First-principles data

- Li₂TiTeO₆ [P2/c]: HSE06 energy of formation -2.03 eV/atom
- TiP-type HfP [P63/mmc]: isotropic Eliashberg theory in r2SCAN superconducting temperature by isotropic Eliashberg theory 0.0 K